Simulation summary

tantalum pentoxide (space group Cmmm, orthorhombic), (010) surface, 13.1 Å thick | PW91 | IP: 5.67 eV
Ge2SSe (space group P21/m), sheet, 3 layers | rev-vdW-DF2 | E_vac − E_CBM: 3.77 eV